DFT results

formula, space group, theory, volume [Å³ per atom]
B3P2Sb, P-4m2, vdW-DF3-opt1, 13.6